Simulation summary

Within MACE-MPA-0+D3(BJ) (machine-learned potential), a neutral Ga vacancy (site 2 of 3) in InGa3Se4 in P3m1 (32-atom cell, from the pure elements) is found to have a defect formation energy of 1.97 eV.
A Ga atom occupying a Si lattice site (site 3 of 4) in SnSi<sub>4</sub>C<sub>5</sub> in P3m1, trigonal (site fraction 1/12) was studied in MACE-MPA-0 (machine-learned potential), where its substitution energy equals 1.18 eV.
S substituting for As in KMg3ZnAsO3 in Amm2 (1 in 4) was studied in DFT-PBE, where its mean distance from the doped site to its 6 nearest neighbours equals 2.902 Å and its change in volume per atom equals 3.774 %.
Within DFT-PBE, a neutral N vacancy (next to 4 Sc and 2 Y) in YSc<sub>4</sub>N<sub>5</sub> in C2/m, monoclinic (30-atom host supercell, chemical potentials taken from the elemental phases) is found to have a defect formation energy of 3.16 eV.
A (001)-oriented surface of Nb<sub>2</sub>VCN<sub>2</sub> in I4/mmm, tetragonal (13.4 Å thin film) was studied in DFT (r2SCAN), where its work function equals 2.97 eV.
A Sb atom occupying a Se lattice site (site 3 of 4) in Ga<sub>2</sub>TeSe in P3m1, trigonal (site fraction 1/12) was studied in PBE+D3(BJ), where its substitution energy equals 1.37 eV.
A (11-20)-oriented surface of HfZr in P-6m2, hexagonal (8.0 Å thin film) was studied in DFT-PBE, where its mean distance to the nearest neighbour equals 3.034 Å, its distance between the film's outermost nuclei equals 6.168 Å and its shortest distance between two atoms equals 3.009 Å.
The (010) surface of GeSi3 in Imm2 (12.8 Å film, hydrogen-capped) was studied in DFT (r2SCAN) (remark: doubtful: it includes the strain energy of another functional's geometry), where its surface energy relative to the bulk and H2 molecules equals 0.228 J/m².
A sheet of BN was studied in hybrid DFT (HSE06), where its ionization potential equals 6.58 eV.
The (010) surface of YSc2N3 in Immm (9.4 Å film) was studied in DFT-PBE, where its ionization potential equals 3.33 eV.
A (111)-oriented surface of NiCu<sub>2</sub> in Fm-3m, cubic (15.9 Å thin film) was studied in WC (remark: doubtful: it includes the strain energy of another functional's geometry), where its surface energy equals 1.20 J/m².
YOI in P4/nmm, tetragonal was studied in DFT (LDA), where its volume equals 22.3 Å³ per atom.